With LAK on r2SCAN geometries, we obtain for a Zn atom (bonded to 4 O; 2.47 Å from the defect) at interstitial H (charge -1; as a hydroxyl; nearest metals Ga at 2.3 Å, Zn at 2.5 Å, Ga at 2.7 Å, Ga at 2.8 Å and Zn at 3.0 Å) in amorphous InGaZnO4 of low density (4.75 g/cm³) (remark: such values missed their lab check; a learned potential made the glass; it may ionize in a larger cell; metals trap two of the electrons, and in HSE06 such forms are almost never as stable as charge +1; includes a lasting rearrangement of the glass) a zinc-67 quadrupolar coupling C_Q of 18.1 MHz.
With r2SCAN, we obtain for a Zn atom (bonded to 4 O; 3.94 Å from the defect) at an O vacancy (charge 0; the missing O was bonded to 2 Ga and 1 Zn; nearest metals Ga at 1.3 Å, Ga at 1.3 Å, Zn at 3.0 Å, Zn at 3.0 Å and Zn at 3.5 Å) in a-In–Ga–Zn–O with cation ratio In:Ga:Zn = 1:3:6 (remark: such values missed their lab check; a learned potential made the glass; includes a lasting rearrangement of the glass) a zinc-67 quadrupolar coupling C_Q of 28.0 MHz and an asymmetry parameter η of the electric field gradient tensor of 0.54.
With LAK on r2SCAN geometries, we obtain for a Zn atom (with a share of the trapped electrons; neighbours O at 1.96, 2.06 and 2.07 Å; nearest metal In at 2.62 Å; 2.63 Å from the defect) at interstitial H (charge -1; as a hydroxyl; nearest metals Zn at 2.3 Å, Zn at 2.6 Å, Zn at 2.6 Å, Zn at 2.6 Å and Zn at 2.7 Å) in amorphous In-Zn-O with In:Zn = 1:2 (remark: such values missed their lab check; a learned potential made the glass; it may ionize in a larger cell; metals trap two of the electrons, and in HSE06 such forms are almost never as stable as charge +1) a zinc-67 quadrupolar coupling C_Q of 23.5 MHz and an asymmetry parameter η of the electric field gradient tensor of 0.55.
With r2SCAN, we obtain for a Zn atom (bonded to 5 O; to 4 O without the defect; 3.99 Å from the defect) at interstitial H (charge -1; as H on metal; nearest metals Ga at 1.6 Å, Zn at 1.9 Å, Zn at 2.3 Å, In at 3.0 Å and Zn at 3.2 Å) in a-In–Ga–Zn–O with cation ratio In:Ga:Zn = 1:1:2 (remark: such values missed their lab check; a learned potential made the glass; usually not the lowest form at this charge; includes a lasting rearrangement of the glass) a zinc-67 quadrupolar coupling C_Q of -26.0 MHz and an asymmetry parameter η of the electric field gradient tensor of 0.53.
With HSE06 on r2SCAN geometries, we obtain for a Zn atom (bonded to 4 O; 3.39 Å from the defect) at interstitial H (charge -1; as a hydroxyl; nearest metals In at 2.3 Å, Zn at 2.4 Å, Zn at 2.5 Å, Zn at 2.5 Å and Zn at 2.6 Å) in amorphous In-Zn-O with In:Zn = 1:5 (remark: such values missed their lab check; a learned potential made the glass; metals trap two of the electrons, and in HSE06 such forms are almost never as stable as charge +1; the sign means little, as η is near 1) a zinc-67 quadrupolar coupling C_Q of -24.8 MHz.
With r2SCAN, we obtain for a Zn atom (bonded to 5 O; 2.84 Å from the defect) at interstitial H (charge +1; as a hydroxyl; nearest metals Ga at 2.3 Å, Zn at 2.3 Å, Ga at 2.4 Å, Ga at 2.6 Å and Zn at 2.8 Å) in amorphous Ga-Zn-O with Ga:Zn = 1:1 (remark: such values missed their lab check; a learned potential made the glass) a zinc-67 quadrupolar coupling C_Q of 23.0 MHz and an asymmetry parameter η of the electric field gradient tensor of 0.25.
Calculations on a Zn atom (bonded to 5 O; to 4 O without the defect; 3.99 Å from the defect) at an O vacancy holding one H (charge -1; as H on metal; the missing O was bonded to 2 In, 1 Ga and 1 Zn; nearest metals Ga at 2.1 Å, In at 2.1 Å, Zn at 2.4 Å, In at 2.5 Å and In at 3.6 Å) in a-In–Ga–Zn–O with cation ratio In:Ga:Zn = 3:2:1 with LAK on r2SCAN geometries (remark: such values missed their lab check; a learned potential made the glass; metals trap two of the electrons, and in HSE06 such forms are almost never as stable as charge +1; includes a lasting rearrangement of the glass) yield a zinc-67 quadrupolar coupling C_Q of -32.9 MHz.
With r2SCAN, we obtain for a Zn atom (bonded to 4 O; 3.56 Å from the defect) at an O vacancy holding one H (charge -1; as H on metal; the missing O was bonded to 1 Ga and 2 Zn; nearest metals Zn at 1.6 Å, Zn at 1.7 Å, Zn at 2.1 Å, Zn at 2.2 Å and Zn at 3.3 Å) in a-In–Ga–Zn–O with cation ratio In:Ga:Zn = 1:1:4 (remark: such values missed their lab check; a learned potential made the glass; it may ionize in a larger cell; metals trap two of the electrons, and in HSE06 such forms are almost never as stable as charge +1; includes a lasting rearrangement of the glass) a zinc-67 quadrupolar coupling C_Q of 13.9 MHz and an asymmetry parameter η of the electric field gradient tensor of 0.73.
With LAK on r2SCAN geometries, we obtain for a Zn atom (bonded to 4 O; 2.82 Å from the defect) at interstitial H (charge +1; as a hydroxyl; nearest metals Zn at 2.4 Å, Zn at 2.5 Å, In at 2.6 Å, Ga at 2.6 Å and In at 2.7 Å) in amorphous In-Ga-Zn oxide (In:Ga:Zn = 1:3:2) (remark: such values missed their lab check; a learned potential made the glass) a zinc-67 quadrupolar coupling C_Q of 23.5 MHz.
Calculations on a Zn atom (bonded to 4 O at 1.89 to 2.11 Å) in amorphous In-Zn oxide (In:Zn = 1:3) (defect-free, quenched sample 2) with LAK on r2SCAN geometries (remark: such values missed their lab check; a learned potential made the glass) yield a zinc-67 quadrupolar coupling C_Q of 27.9 MHz.
With HSE06 on r2SCAN geometries, we obtain for a Zn atom (bonded to 4 O; 3.14 Å from the defect) at an O vacancy holding two H (charge 0; as two H on metals; the missing O was bonded to 1 In, 1 Ga and 1 Zn; nearest metals Zn at 1.9 Å, Ga at 1.9 Å, In at 2.3 Å, Zn at 3.4 Å and Zn at 3.5 Å) in a-In–Ga–Zn–O with cation ratio In:Ga:Zn = 5:1:6 (remark: such values missed their lab check; a learned potential made the glass) a zinc-67 quadrupolar coupling C_Q of -17.9 MHz.
Calculations on a Zn atom (bonded to 5 O; 3.13 Å from the defect) at an O vacancy (charge 0; the missing O was bonded to 3 Ga; nearest metals Ga at 1.5 Å, Ga at 1.7 Å, Ga at 2.3 Å, Ga at 3.1 Å and Zn at 3.1 Å) in a-In–Ga–Zn–O with cation ratio In:Ga:Zn = 1:4:1 with LAK on r2SCAN geometries (remark: such values missed their lab check; a learned potential made the glass) yield a zinc-67 quadrupolar coupling C_Q of 13.6 MHz.
With r2SCAN, we obtain for a Zn atom (bonded to 5 O; 3.13 Å from the defect) at interstitial H (charge -1; as a hydroxyl; nearest metals Ga at 2.3 Å, In at 2.7 Å, In at 2.7 Å, Zn at 3.1 Å and In at 3.2 Å) in a-In–Ga–Zn–O with cation ratio In:Ga:Zn = 3:1:2 (remark: such values missed their lab check; a learned potential made the glass; metals trap two of the electrons, and in HSE06 such forms are almost never as stable as charge +1; includes a lasting rearrangement of the glass) a zinc-67 quadrupolar coupling C_Q of 13.3 MHz and an asymmetry parameter η of the electric field gradient tensor of 0.13.
With r2SCAN, we obtain for a Zn atom (bonded to 5 O; 3.26 Å from the defect) at an O vacancy holding two H (charge +2; as one H on metal and a hydroxyl; the missing O was bonded to 2 In and 2 Zn; nearest metals In at 2.0 Å, Zn at 2.1 Å, In at 2.7 Å, Zn at 3.3 Å and Zn at 3.4 Å) in amorphous In-Zn-O with In:Zn = 2:1 (remark: such values missed their lab check; a learned potential made the glass) a zinc-67 quadrupolar coupling C_Q of -20.0 MHz and an asymmetry parameter η of the electric field gradient tensor of 0.75.
With LAK on r2SCAN geometries, we obtain for a Zn atom (bonded to 4 O; 3.03 Å from the defect) (the lower in coupling of 2 such) at an O vacancy holding two H (charge 0; as two H on metals; the missing O was bonded to 2 Ga and 1 Zn; nearest metals Ga at 1.7 Å, Zn at 1.9 Å, Ga at 2.9 Å, Zn at 3.4 Å and Zn at 3.6 Å) in amorphous Ga-Zn oxide (Ga:Zn = 1:5) (remark: such values missed their lab check; a learned potential made the glass; includes a lasting rearrangement of the glass) a zinc-67 quadrupolar coupling C_Q of -21.8 MHz.
Calculations on a Zn atom (bonded to 4 O; 3.78 Å from the defect) at an O vacancy holding one H (charge +1; as H on metal; the missing O was bonded to 1 In, 1 Ga and 1 Zn; nearest metals Zn at 1.7 Å, In at 2.1 Å, Ga at 2.5 Å, Ga at 3.0 Å and Zn at 3.6 Å) in a-In–Ga–Zn–O with cation ratio In:Ga:Zn = 2:1:1 with HSE06 on r2SCAN geometries (remark: such values missed their lab check; a learned potential made the glass; includes a lasting rearrangement of the glass) yield a zinc-67 quadrupolar coupling C_Q of -21.1 MHz.